Computed values

Cu3Be (P4/mmm)
functional: r2SCAN
magnetic moment: 0.00 μB per atom

rhombohedral Li4Sn3O8 (R-3m, #166)
functional: r2SCAN
magnetic moment: 0.00 μB per atom

orthorhombic BaGd2NiO5 (Immm, #71)
functional: r²SCAN+U
magnetic moment: 0.00 μB per atom

monoclinic V6O13 (C2/m, #12)
functional: HSE06
remark: the magnetic order is undecided
magnetic moment: 0.21 μB per atom